{"compound": "orthorhombic La₁₂Pd₅Sn", "space_group": "Immm, no. 71", "method": "r²SCAN", "DOS at the Fermi level (SOC included) [per eV per atom]": 0.94}
{"compound": "orthorhombic LaEuAl₂O₆", "space_group": "Imm2, no. 44", "method": "HSE", "computed smallest direct gap [eV]": 2.34}
{"compound": "rhombohedral Tl₈PaSe₆", "space_group": "R-3, no. 148", "method": "r2SCAN+rVV10", "electron band mass [m_0]": 0.41}
{"compound": "triclinic CuP₁₀", "space_group": "P-1, no. 2", "method": "r2SCAN+rVV10", "second-order elastic constant C11 [GPa]": 78.3, "second-order elastic constant C12 [GPa]": 9.4, "second-order elastic constant C13 [GPa]": 3.8, "second-order elastic constant C22 [GPa]": 61.8, "second-order elastic constant C23 [GPa]": 29.2, "second-order elastic constant C33 [GPa]": 115}